First-principles data

monoclinic Co2 Cr1 Ni2 (C2/m, no. 12) by PBEsol (remark: doubtful) -> volume 10.4 Å³/atom